Task: estimate the r2SCAN meta-GGA result for Sc4IrCu3 [P4/mmm].
Answer: 3d-projected local density of states at the Fermi level per eV per scandium atom 0.68, 5d-projected local density of states at the Fermi level per eV per iridium atom 0.27 and 3d-projected local density of states at the Fermi level per eV per copper atom 0.12

Q: What does r2SCAN meta-GGA give for Y3Co2Cu [P4/mmm]?
A: The 4d-projected local density of states at the Fermi level per eV per yttrium atom is 0.55, the 3d-projected local density of states at the Fermi level per eV per cobalt atom is 0.21 and the 3d-projected local density of states at the Fermi level per eV per copper atom is 0.10.

Task: estimate the r2SCAN meta-GGA result for Y2Zn3Al [Cm].
Answer: 4d-projected local density of states at the Fermi level per eV per yttrium atom 0.88, 3d-projected local density of states at the Fermi level per eV per zinc atom 0.012 and 3p-projected local density of states at the Fermi level per eV per aluminum atom 0.26

Q: What does r2SCAN meta-GGA give for BaAu2Sn2 [I4/mmm]?
A: The 5d-projected local density of states at the Fermi level per eV per barium atom is 0.46, the 5d-projected local density of states at the Fermi level per eV per gold atom is 0.094, the 5s-projected local density of states at the Fermi level per eV per tin atom is 0.048 and the 5p-projected local density of states at the Fermi level per eV per tin atom is 0.44.

Task: estimate the r2SCAN meta-GGA result for Ni2IrSi [Fmmm].
Answer: 3d-projected local density of states at the Fermi level per eV per nickel atom 0.68, 5d-projected local density of states at the Fermi level per eV per iridium atom 0.66 and 3p-projected local density of states at the Fermi level per eV per silicon atom 0.11

Task: estimate the r2SCAN meta-GGA result for Y2W4Al3C3 i-MAX phase.
Answer: 4d-projected local density of states at the Fermi level per eV per yttrium atom 0.48, 5d-projected local density of states at the Fermi level per eV per tungsten atom 0.90, 3p-projected local density of states at the Fermi level per eV per aluminum atom 0.18 and 2p-projected local density of states at the Fermi level per eV per carbon atom 0.099

Task: estimate the r2SCAN meta-GGA result for Sr2GaSi2 [C2/m].
Answer: 4d-projected local density of states at the Fermi level per eV per strontium atom 0.36, 4s-projected local density of states at the Fermi level per eV per gallium atom 0.075, 4p-projected local density of states at the Fermi level per eV per gallium atom 0.27 and 3p-projected local density of states at the Fermi level per eV per silicon atom 0.26

Task: estimate the r2SCAN meta-GGA result for PdAu4 [C2/m].
Answer: 4d-projected local density of states at the Fermi level per eV per palladium atom 0.32 and 5d-projected local density of states at the Fermi level per eV per gold atom 0.082